Simulation summary

We ran r2SCAN on ZnSc5GaAl4O16 [C2/m] and found that its E_form is -3.31 eV atom⁻¹.
In the lab, SnSO4 (Pnma) shows a formation enthalpy of -887 kJ/mol. We ran r2SCAN on SnSO4 [Pnma] and found that its E_form is -1.46 eV atom⁻¹.